Within HSE06, Nb3MoS6 in P6322 is found to have a sizes of the largest moments within atomic spheres (Mo) of 0.67 μB. CH6F6N3P in R-3m was studied in HSE06, where its theoretical least direct gap equals 7.14 eV and its theoretical band gap with spin-orbit coupling equals 7.09 eV. Within r2SCAN, HfZrNiCu in No. 38 is found to have a states at Fermi level with spin-orbit coupling of 0.74 per eV per atom and a cohesive energy with spin-orbit coupling of 5.31 eV/atom. Sc3RuIr2 in No. 164 was studied in r2SCAN, where its interband ε2 (0.5 eV) equals 27, its interband ε2 (0.75 eV) equals 9.6, its interband ε2 (1 eV) equals 19, its interband ε2 (1.25 eV) equals 32, its interband ε2 (1.5 eV) equals 26 and its interband ε2 (2 eV) equals 13. Sr2Zn3In4Sn in P-4m2 was studied in r2SCAN, where its interband ε2 (0.5 eV) equals 49, its interband ε2 (0.75 eV) equals 29, its interband ε2 (1 eV) equals 20, its interband ε2 (1.25 eV) equals 20, its interband ε2 (1.5 eV) equals 28 and its interband ε2 (2 eV) equals 25. CsRb2TlBr4 in No. 10 was studied in r2SCAN+rVV10, where its hole mass (at 5° from c) equals 3.1 m_e, its hole mass (along b) equals 5.6 m_e and its hole mass (at 5° from the normal to the bc plane) equals 8.5 m_e. Within r2SCAN+rVV10, Y6Ge2AsTe3 in C2/m is found to have an elastic constant (C44) of 71.0 GPa, an elastic constant (C55) of 41.4 GPa, an elastic constant (C66) of 35.8 GPa, an elastic constant (C15) of 16.3 GPa, an elastic constant (C25) of -8.3 GPa and an elastic constant (C35) of -6.2 GPa. Within r2SCAN+U+rVV10, CdMn3Br8 in No. 166 is found to have a mean Bader basin volume (Cd) of 16.6 Å³, a mean Bader basin volume (Mn) of 12.2 Å³ and a mean Bader basin volume (Br) of 34.4 Å³.